At the r2SCAN on HSE06 geometries level, Be substituting for C in 4H-SiC [P6_3mc] (4H polytype, charge -1, spin 1/2, on the quasi-cubic site of C, about Cs symmetry, nucleus: Be with 4 Si at 1.97 to 2.02 Å, part of the defect and with the most spin) shows an isotropic ⁹Be HFCC a_iso of -9.05 MHz, a ⁹Be dipolar HFC constant A_dip (A∥ = A_iso + 2A_dip) of -5.58 MHz, a ⁹Be nuclear quadrupolar coupling constant C_Q of 1.25 MHz and a spin-up minus spin-down electron count in the atom's Voronoi cell of 0.312 electrons.